r2SCAN+rVV10 shifted to the HSE06 gap gives Sr5N2Se2 (space group C2/m) a refractive index at long wavelengths of 2.30, an electronic permittivity of 5.29, a refractive index at 589 nm of 2.59, a birefringence at long wavelengths of 0.098, a birefringence at 589 nm of 0.171 and an onset of direct absorption at 1 per μm of 1.97 eV.

r2SCAN+rVV10 shifted to the HSE06 gap gives K2Bi2SeS3 (space group P1) a refractive index at long wavelengths of 2.59, an electronic permittivity of 6.70, a refractive index at 589 nm of 3.12, a birefringence at long wavelengths of 0.421, a birefringence at 589 nm of 0.973 and an onset of direct absorption at 1 per μm of 2.09 eV.

r2SCAN shifted to the HSE06 gap gives SrPb2HgF8 (space group Pmmm) a refractive index at long wavelengths of 1.73, an electronic permittivity of 2.98, a refractive index at 589 nm of 1.76, a birefringence at long wavelengths of 0.010, a birefringence at 589 nm of 0.012 and a Abbe number of 34.

r2SCAN+U shifted to the HSE06 gap predicts that NiPO4 (space group Pna21) has a refractive index at long wavelengths of 1.86, an electronic permittivity of 3.46, a refractive index at 589 nm of 2.00, a birefringence at long wavelengths of 0.030, a birefringence at 589 nm of 0.045 and a Abbe number of 6.8.

r2SCAN shifted to the HSE06 gap gives Sm4N2S3 (space group C2/m) a refractive index at long wavelengths of 2.43, an electronic permittivity of 5.92, a refractive index at 589 nm of 2.59, a birefringence at long wavelengths of 0.045, a birefringence at 589 nm of 0.050 and an onset of direct absorption at 1 per μm of 3.04 eV.

r2SCAN+rVV10 shifted to the HSE06 gap predicts that HgAl2Te3Se (space group P1) has a refractive index at long wavelengths of 2.78, an electronic permittivity of 7.74, a refractive index at 589 nm of 3.24, a birefringence at long wavelengths of 0.105, a birefringence at 589 nm of 0.293 and an onset of direct absorption at 1 per μm of 2.07 eV.

r2SCAN+rVV10 shifted to the HSE06 gap predicts that C15H16O2S (space group P-1) has a refractive index at long wavelengths of 1.86, an electronic permittivity of 3.46, a refractive index at 589 nm of 1.96, a birefringence at long wavelengths of 0.442, a birefringence at 589 nm of 0.571 and a Abbe number of 9.2.

r2SCAN shifted to the HSE06 gap gives Rb2KNbOF5 (space group I4mm) a refractive index at long wavelengths of 1.51, an electronic permittivity of 2.28, a refractive index at 589 nm of 1.52, a birefringence at long wavelengths of 0.094, a birefringence at 589 nm of 0.100 and a Abbe number of 62.

r2SCAN shifted to the HSE06 gap gives YbRhF6 (space group Fm-3m) a refractive index at long wavelengths of 1.55, an electronic permittivity of 2.39, a refractive index at 589 nm of 1.58, a Abbe number of 18, an onset of direct absorption at 1 per μm of 4.01 eV and a calculated onset above band gap of 0.09 eV.

r2SCAN+rVV10 shifted to the HSE06 gap gives PdSnS4 (space group P2/m) a refractive index at long wavelengths of 3.21, an electronic permittivity of 10.3, a refractive index at 589 nm of 3.90, a birefringence at long wavelengths of 0.471, a birefringence at 589 nm of 0.680 and an onset of direct absorption at 1 per μm of 1.67 eV.

r2SCAN shifted to the HSE06 gap predicts that Ag9GaSe6 (space group P213) has a refractive index at long wavelengths of 3.16, an electronic permittivity of 10.0, a refractive index at 589 nm of 3.29, an onset of direct absorption at 1 per μm of 0.70 eV, a calculated onset above band gap of 0.04 eV and an onset of direct absorption at 10 per μm of 2.22 eV.

r2SCAN shifted to the HSE06 gap gives half-Heusler ErAuSn (space group F-43m) (remark: 4f levels left out) a refractive index at long wavelengths of 4.15, an electronic permittivity of 17.2, a refractive index at 589 nm of 5.35, an onset of direct absorption at 1 per μm of 1.50 eV, a calculated onset above band gap of 1.31 eV and an onset of direct absorption at 10 per μm of 1.74 eV.

r2SCAN+rVV10 shifted to the HSE06 gap predicts that CsInNbCl6 (space group C2/c) has a refractive index at long wavelengths of 1.95, an electronic permittivity of 3.80, a refractive index at 589 nm of 1.93, a birefringence at long wavelengths of 0.199, a birefringence at 589 nm of 0.204 and an onset of direct absorption at 1 per μm of 1.58 eV.

r2SCAN shifted to the HSE06 gap predicts that Cs2SiH6 (space group P-3m1) has a refractive index at long wavelengths of 1.81, an electronic permittivity of 3.28, a refractive index at 589 nm of 1.86, a birefringence at long wavelengths of 0.054, a birefringence at 589 nm of 0.063 and a Abbe number of 25.

r2SCAN shifted to the HSE06 gap predicts that Cu5PSe4Cl2 (space group Amm2) has a refractive index at long wavelengths of 2.87, an electronic permittivity of 8.22, a refractive index at 589 nm of 3.53, a birefringence at long wavelengths of 0.106, a birefringence at 589 nm of 0.215 and an onset of direct absorption at 1 per μm of 1.92 eV.

r2SCAN shifted to the HSE06 gap gives Mg2Pt3O8 (space group C2/m) a refractive index at long wavelengths of 2.31, an electronic permittivity of 5.32, a refractive index at 589 nm of 2.41, a birefringence at long wavelengths of 0.251, a birefringence at 589 nm of 0.285 and a Abbe number of 16.

r2SCAN shifted to the HSE06 gap gives BaCa6O(PO4)4 (space group R-3m) a refractive index at long wavelengths of 1.68, an electronic permittivity of 2.83, a refractive index at 589 nm of 1.70, a birefringence at long wavelengths of 0.006, a birefringence at 589 nm of 0.006 and a Abbe number of 67.

r2SCAN+rVV10 shifted to the HSE06 gap gives Ba3SnTeS4 (space group Cmcm) a refractive index at long wavelengths of 2.30, an electronic permittivity of 5.28, a refractive index at 589 nm of 2.43, a birefringence at long wavelengths of 0.029, a birefringence at 589 nm of 0.032 and a Abbe number of 13.

r2SCAN shifted to the HSE06 gap gives Cs4Pb3F10 (space group I4/mmm) a refractive index at long wavelengths of 1.66, an electronic permittivity of 2.77, a refractive index at 589 nm of 1.70, a birefringence at long wavelengths of 0.003, a birefringence at 589 nm of 0.006 and a Abbe number of 27.

r2SCAN+rVV10 shifted to the HSE06 gap gives Li2PbSnBr6 (space group R3) a refractive index at long wavelengths of 2.13, an electronic permittivity of 4.55, a refractive index at 589 nm of 2.23, a birefringence at long wavelengths of 0.039, a birefringence at 589 nm of 0.049 and a Abbe number of 15.

r2SCAN+rVV10 shifted to the HSE06 gap predicts that C10H3Cl6NO (space group P21) has a refractive index at long wavelengths of 1.79, an electronic permittivity of 3.21, a refractive index at 589 nm of 1.84, a birefringence at long wavelengths of 0.252, a birefringence at 589 nm of 0.281 and a Abbe number of 24.

r2SCAN+U+rVV10 shifted to the HSE06 gap gives CsMnIn2Cl5 (space group I4/mcm) a refractive index at long wavelengths of 1.99, an electronic permittivity of 3.97, a refractive index at 589 nm of 2.08, a birefringence at long wavelengths of 0.039, a birefringence at 589 nm of 0.055 and a Abbe number of 15.

r2SCAN+rVV10 shifted to the HSE06 gap gives RbAs2S4 (space group P-1) a refractive index at long wavelengths of 2.66, an electronic permittivity of 7.06, a refractive index at 589 nm of 2.94, a birefringence at long wavelengths of 0.568, a birefringence at 589 nm of 0.786 and an onset of direct absorption at 1 per μm of 2.79 eV.

r2SCAN+rVV10 shifted to the HSE06 gap predicts that RbNpBr6 (space group C2/m) has a refractive index at long wavelengths of 2.05, an electronic permittivity of 4.20, a refractive index at 589 nm of 2.39, a birefringence at long wavelengths of 0.024, a birefringence at 589 nm of 0.111 and an onset of direct absorption at 1 per μm of 1.98 eV.

r2SCAN+rVV10 shifted to the HSE06 gap gives Na3IrCl7 (space group Cm) a refractive index at long wavelengths of 1.84, an electronic permittivity of 3.38, a refractive index at 589 nm of 2.20, a birefringence at long wavelengths of 0.179, a birefringence at 589 nm of 0.782 and an onset of direct absorption at 1 per μm of 1.43 eV.

r2SCAN shifted to the HSE06 gap gives ordered Cs0.5Rb1.5CdGe (space group Pm) a refractive index at long wavelengths of 3.14, an electronic permittivity of 9.87, a refractive index at 589 nm of 3.64, a birefringence at long wavelengths of 0.583, a birefringence at 589 nm of 1.488 and an onset of direct absorption at 1 per μm of 0.80 eV.

r2SCAN+rVV10 shifted to the HSE06 gap predicts that K2USnTe4 (space group P2/m) has a refractive index at long wavelengths of 2.79, an electronic permittivity of 7.77, a refractive index at 589 nm of 3.12, a birefringence at long wavelengths of 0.466, a birefringence at 589 nm of 0.649 and an onset of direct absorption at 1 per μm of 1.55 eV.

r2SCAN+rVV10 shifted to the HSE06 gap predicts that LaPdSb (space group F-43m) has a refractive index at long wavelengths of 3.90, an electronic permittivity of 15.2, a refractive index at 589 nm of 4.09, an onset of direct absorption at 1 per μm of 1.35 eV, a calculated onset above band gap of 0.74 eV and an onset of direct absorption at 10 per μm of 1.55 eV.

r2SCAN shifted to the HSE06 gap predicts that Tl2Np2O7 (space group C2/m) has a refractive index at long wavelengths of 2.15, an electronic permittivity of 4.61, a refractive index at 589 nm of 2.23, a birefringence at long wavelengths of 0.208, a birefringence at 589 nm of 0.243 and an onset of direct absorption at 1 per μm of 3.07 eV.

r2SCAN+rVV10 shifted to the HSE06 gap gives chlorobenzoic acid (C7H5O2Cl) (space group P-1) a refractive index at long wavelengths of 1.82, an electronic permittivity of 3.30, a refractive index at 589 nm of 1.88, a birefringence at long wavelengths of 0.544, a birefringence at 589 nm of 0.626 and a Abbe number of 18.

r2SCAN shifted to the HSE06 gap + spin-orbit coupling gives xenon(II) fluoride (XeF2) (space group I4/mmm) a refractive index at long wavelengths of 1.71, an electronic permittivity of 2.94, a refractive index at 589 nm of 1.75, a birefringence at long wavelengths of 0.595, a birefringence at 589 nm of 0.645 and a Abbe number of 32.

r2SCAN shifted to the HSE06 gap + spin-orbit coupling predicts that Sr2ScO3I (space group P4/nmm) has a refractive index at long wavelengths of 1.96, an electronic permittivity of 3.86, a refractive index at 589 nm of 2.01, a birefringence at long wavelengths of 0.024, a birefringence at 589 nm of 0.027 and a Abbe number of 31.